Simulation summary

[RPBE] molybdenite (MoS₂) [P6₃/mmc], Cl_S-O_S associate, 2H stacking, experimental cell dimensions, defect charge +1, trigonal C3v configuration: ⟨d(O–Mo)⟩ over 3 Mo neighbors of the defect O = 2.067 Å